When a vanadium dopant on a Si site complexed with a Si monovacancy in 4H-SiC (at the h site of Si and the k site of Si, spin moment 2 μB in charge state -1 and 1 μB in charge state -2) is calculated with HISS (remark: the spin is unsure; a lower electronic state was found; from an extrapolated curve; such barriers missed their lab check, and real ones can be far lower), the classical thermal barrier for electron capture from the 1D configuration-coordinate model, starting charge state -1 is 0.13 eV.
When the gas-phase protolysis Ru(Me-amd)2(CO)2 + N2H4 → Ru(Me-amd)(NH2NH)(CO)2 + HMe-amd (HMe-amd: N,N'-dimethylacetamidine, Me-amd: N,N'-dimethylacetamidinate) is calculated with PBE0-D3(BJ)//ωB97X-D3(BJ) (remark: the same calculation in ωB97M-V missed its lab check on activation energies; the saddle lies below the separated products), the enthalpy of activation at 298 K (singlet pathway, from separated reactants) is -29.6 kJ mol⁻¹.